Simulation summary

r2SCAN predicts that Be substituting for N in trigonal V<sub>2</sub>N (divanadium nitride) (P-31m) (lowest of the nonequivalent sites, elemental-reference or zero-vacancy-energy bounds for the rich limits, equilibrium with other compounds disregarded) (remark: not checked against measurements) has a solution energy of Be under V-rich conditions, relative to bulk Be of 1.42 eV and a solution energy of Be under N-rich conditions, relative to bulk Be of 4.70 eV. PW6B95-D3(BJ)//ωB97X-D3(BJ) gives the reactant complex of the gas-phase ligand exchange Ru(CH3)Cp(CO)2 + Zn(C2H5)2 → Ru(C2H5)Cp(CO)2 + Zn(C2H5)(CH3) (singlet) (remark: not checked against measurements) a H<sub>rel</sub> (298 K, separated reactants as zero) of -21.8 kJ mol⁻¹. RPBE gives Rh solute atom in the [001]-tilt Σ5 (310) symmetric grain boundary of bcc Mo (solute concentration at the boundary of 1 atom/0.78 nm²) (remark: only its sign in r2SCAN was checked against measurements) an effect of solute on work of separation, per solute atom, Rice-Wang (positive = cohesion-enhancing, negative = embrittling), ground-state solute site on either fracture surface of -0.68 eV. PBEsol gives the band of the symmetric C-H stretch of CH2 bonded to C and three Ru (one mode per cell) at the reacting site before the step ZnEt* → Zn* + Et* (earlier: ZnEt2 dissociates at its bond to Et) on bare Ru(0001) (1.0 nm² cell) a bond length averaged over the stretching bonds of 1.186 angstrom. PBEsol predicts that diffusion of the pair of substitutional S and a vacancy on Si sites along the coincidence interface of tetragonal MoSi2(110) with Ru(0001) (7:19 lattice match, 4.2° rotation, strains of 1.6% and 1.3% in Ru) (remark: the same calculation in r2SCAN missed its lab check; an idealized interface) has a migration barrier along [-111] of 2.31 eV, a migration energy barrier for the in-plane direction perpendicular to [-111] of 2.31 eV, a lowest-direction migration energy relative to bulk of 1.19 eV and a migration barrier in the easiest direction minus the bulk's, plus the segregation energy of 0.25 eV. r²SCAN+rVV10 predicts that the reaction Si-O + H2S → Si-SH + H-O of one molecule with one Si-O bond in non-crystalline Si<sub>2</sub>N<sub>2</sub>O (one typical bond, r = 1.64 Å, θ(Si–O–Si) = 114°, nearest neighbors of attacked Si: 1 O and 3 N, of leaving O: 2 Si) (remark: barely checked against measurements; a learned potential made the glass; probably about 0.2 eV too low, to judge by coupled cluster on molecules; the highest of 2 saddles; the attacked bond doesn't fully break) has a ΔE‡ (relative to the separated gas molecule and glass) of 3.54 eV. r²SCAN ΔSCF on r²SCAN+rVV10 geometries predicts that an O atom (in C5H7O2; bonded to C, and to 2 W of the surface) of the adsorbed product of the step Cu(acac)2 → Cu(acac)* + acac* on W(110) (clean surface) (adsorbed at an areal density of 0.88/nm²) (remark: its lab check passed, but had no case like this; the product may have lower forms) has an E<sub>B</sub>(O 1s) (E<sub>F</sub> = 0, calibrated to one experimental line) of 531.63 eV. r²SCAN+rVV10 gives a bilayer of α-In2Se3-type In2S3 (fourfold side up) on α-In2Se3-type In2S3 (fourfold side down) with its upper layer shifted 5/12 of the cell's long diagonal from AbBcA AcBbA stacking (at -4% biaxial strain, sites lettered from the bottom, anions in capitals, AbBcA BaCcB is at 1/3) (remark: not checked against measurements; a layer's own planes slip at some shifts, so it may keep its form only by symmetry) an E − E(AbBcA BaCcB) of 7.79 meV per unit cell, a vertical distance between the nearest atomic planes of adjacent layers of 3.101 angstrom and an electrostatic potential jump from the vacuum below to the vacuum above of 10.6 mV. PBE0-D3(BJ) on r²SCAN+rVV10 geometries predicts that the reaction Si-CH3 + HBr → Si-Br + CH4 of one molecule with one Si-CH3 bond in amorphous Si<sub>40</sub>C<sub>44</sub>H<sub>60</sub> (SiC:H, [H] = 42 at.%) (at one 1.89 Å bond picked as typical, with the attacked Si bonded to 3 C and 1 Si, and the leaving C to 3 H and 1 Si at angles of 107°, 107° and 119° to the bond) (remark: not checked against measurements; the glass is a bond-switching model) has an energy of the pre-reaction complex relative to the gas-phase molecule and the bare glass of -0.61 eV. DD-PBE0 on HSE06 geometries predicts that O substituting for N adjacent to O substituting for N in 2H-aluminum nitride (charge +1, spin 1/2, about Cs symmetry, nucleus: Al with 3 N at 1.85 to 1.88 Å and 1 O at 1.87 Å, 3.21 Å from the atom with the most spin, mean of 2 alike) (remark: this charge is never the stable one; the isotropic part lacks core polarization) has an isotropic ²⁷Al HFCC of 26.6 MHz and a ²⁷Al anisotropic hyperfine constant b (A∥ = a + 2b) of 1.78 MHz. HSE06 on r²SCAN geometries gives W dopant on the Si sublattice at the C core of the 90° Shockley partial on the basal plane in hexagonal SiC (silicon carbide) (P6<sub>3</sub>mc) (4H polytype, Burgers vector 1/3⟨1-100⟩, line along ⟨11-20⟩, glide plane (0001), core structure: glide set, with the double-period reconstruction, one defect per 12.3 Å of line) (remark: not checked against measurements) an equilibrium charge state q at the dislocation core for E<sub>F</sub> = E<sub>VBM</sub> + E<sub>g</sub>/2 of 0.00 e, a lowest-formation-energy charge state in the bulk crystal, E<sub>F</sub> at midgap of 1 e, a (+2/0) transition level above the bulk valence band maximum for the defect at the dislocation core of 0.71 eV, a (0/-1) transition level above the bulk valence band maximum for the defect at the dislocation core of 2.18 eV, a bulk defect level (+2/+1) above E<sub>v</sub> of 1.03 eV and a bulk defect level (+1/0) above E<sub>v</sub> of 1.69 eV. r²SCAN on r²SCAN+rVV10 geometries predicts that a Si atom (bonded to 2 H and 2 N, and to O of the surface) of intact adsorbed SiH2(NHtBu)2 on clean (-111)-oriented monoclinic HfO<sub>2</sub> surface (adsorbed at an areal density of 0.76/nm²) (remark: at best metastable, as a reacted form is lower) has a Q<sub>Bader</sub> of Si (ground state) of 2.92 e, a Bader atomic charge q(Si) in the core-hole final state, hole charge counted of 2.51 e and a core-hole-induced increase in the adsorbate's Bader electron count (overestimates CT) of 0.32. rev-vdW-DF2 predicts that TiSi<sub>2</sub> deposition via Ti(C<sub>6</sub>H<sub>6</sub>)<sub>2</sub>(g) + 2 SiH<sub>4</sub>(g) → TiSi<sub>2</sub>(s) + C<sub>6</sub>H<sub>6</sub>(g) + 3 C<sub>2</sub>H<sub>2</sub>(g) + 4 H<sub>2</sub>(g) (remark: this method missed its lab check, putting depositions too far uphill) has a ΔE<sub>rxn</sub> (electronic) of 5.19 eV, a Gibbs free energy of reaction at 200 °C and 1 bar partial pressure of each gas of 1.50 eV, a Gibbs free energy of reaction at 300 °C and 1 bar partial pressure of each gas of 0.80 eV and a Gibbs free energy of reaction at 400 °C and 1 bar partial pressure of each gas of 0.10 eV. HSE06 on r²SCAN geometries predicts that Sn_Ga at the Ga core of the 90° Shockley partial dislocation in cubic GaAs (gallium(III) arsenide) (F-43m) (Burgers vector 1/6⟨112⟩, line along ⟨110⟩, glide plane (111), core structure: glide set, with the double-period reconstruction, one defect per 16.0 Å of line) (remark: the same calculation in r2SCAN missed its lab check in Si; includes the potential of a charged line, which depends on the cell) has a segregation energy to the dislocation for charge state +1, sign chosen so that positive means attraction of 0.81 eV. r2SCAN predicts that Pb-substituted ZnO (P63mc, Zn-site dopant fraction 6.25%, dopant concentration 2.6×10²¹ cm⁻³) (periodically doped with neutral impurities, r2SCAN cell parameters from before doping, excluding SOC) (remark: not checked against measurements) has a ΔE<sub>VBM</sub> (doped minus undoped, host cores aligned) of 0.069 eV, an unfolded spectral weight of the valence band maximum of 77 % and a Pb share of the VB edge of 0.1 %. DD-PBE0 on HSE06 geometries gives Fe on Ga's site next to In on Ga's site in beta-Ga2O3 (C2/m) (charge 0, spin 5/2, on the Ga site with 6 O at a mean 2.00 Å and the Ga site with 6 O at a mean 2.00 Å, about C1 symmetry, nucleus: O with 2 Ga at 1.84 Å and 1 Fe at 1.97 Å, 1.97 Å from the atom with the most spin) an isotropic hyperfine parameter a for ¹⁷O of -15.8 MHz, a ¹⁷O anisotropic HFCC A<sub>aniso</sub> (A∥ = A<sub>iso</sub> + 2A_aniso) of -1.94 MHz, a ¹⁷O quadrupole coupling constant of 6.01 MHz and a site spin magnetisation (Voronoi-cell integration) of 0.103 electrons.